{"formula": "free-standing (112) slab of tetragonal (P42/nmc) Hf0.5Zr0.5O2 with 8 cation layers", "case": "Miller indices referred to a 3.6 × 3.6 × 5.2 Å cell, alternating Hf and Zr planes, 1 NH3 adsorbed per 37 Å² cell on each surface", "xc": "one-shot HSE06 on r2SCAN+rVV10 orbitals and geometries", "remark": "not checked against measurements; it may have no barrier to the lower form; sensitive to the arrangement of H; only metastable; the k-mesh can miss a band edge", "ionisation energy (face with the higher vacuum level) [eV]": 6.60, "ionisation energy (face with the lower vacuum level) [eV]": 6.47, "electron affinity (face with the higher vacuum level) [eV]": 1.92, "electron affinity (face with the lower vacuum level) [eV]": 1.79, "calculated band gap (counting any surface states) [eV]": 4.68}